Simulation summary

Task: estimate the transition-state theory on r²SCAN+rVV10 result for the etch step (*O)3SiCl + HF(g) → (*O)3SiF + HCl(g) (HF replacing Cl) on α-cristobalite SiO2(101) with 4.9 Cl per nm² (1.63 nm² cell) (remark: this method missed its lab check on barriers).
Answer: log10 reaction rate (s⁻¹ per free site, from gas, 1 Torr, 25 °C) -14.5, log10 reaction rate (s⁻¹ per free site, from gas, 1 Torr, 250 °C) -7.2, log10 reaction rate (s⁻¹ per free site, from gas, 1 Torr, 600 °C) -3.3, log10(k/s⁻¹) for barrier crossing from the adsorbed state at 25 °C -9.5 and log10(k/s⁻¹) for barrier crossing from the adsorbed state at 250 °C -0.6

Task: estimate the transition-state theory on r²SCAN+rVV10 result for the reaction SiH3CH3(g) → SiH2CH3* + H* (dissociative adsorption) at the two atoms of one dimer (bare Ge and bare Ge) on clean (001) surface of silicon with 2×1 periodicity (slab model with a 2.36 nm² lateral cell) (remark: this method missed its lab check on barriers).
Answer: base-10 logarithm of the per-site rate (s⁻¹, per free site) of barrier crossing from the gas at 1 Torr and 400 °C 1.6, base-10 logarithm of the per-site rate (s⁻¹, per free site) of barrier crossing from the gas at 1 Torr and 600 °C 1.8, base-10 logarithm of the per-site rate (s⁻¹, per free site) of barrier crossing from the gas at 1 Torr and 800 °C 1.9, base-10 logarithm of the per-site rate (s⁻¹, per free site) of barrier crossing from the gas at 1 Torr and 1000 °C 2.1, log10(k/s⁻¹) from the adsorbed state at 400 °C 8.2 and log10(k/s⁻¹) from the adsorbed state at 600 °C 9.1

Q: What does transition-state theory on ωB97M-V//r²SCAN+rVV10 with a CCSD(T) cluster correction give for the reaction H2(g) + Br* → H* + HBr(g) (exchange with a surface group; the two bonds swap partners) at a surface Si atom on Br/Si(001)-(2×1) (slab model with a 2.36 nm² lateral cell) (remark: not checked against measurements)?
A: The base-10 logarithm of the per-site rate (s⁻¹, per free site) of barrier crossing from the gas at 1 Torr and 400 °C is -12.2, the base-10 logarithm of the per-site rate (s⁻¹, per free site) of barrier crossing from the gas at 1 Torr and 600 °C is -8.5, the base-10 logarithm of the per-site rate (s⁻¹, per free site) of barrier crossing from the gas at 1 Torr and 800 °C is -6.1 and the base-10 logarithm of the per-site rate (s⁻¹, per free site) of barrier crossing from the gas at 1 Torr and 1000 °C is -4.5.